Calculated properties

[r²SCAN-D4//ωB97X-D3(BJ)] electron-induced cleavage of a free SnCl2(OH)2 molecule into neutral SnCl2(OH), the OH⁺ fragment ion and 2 outgoing electrons (remark: not checked against measurements): thermochemical threshold energy at 0 K = 16.47 eV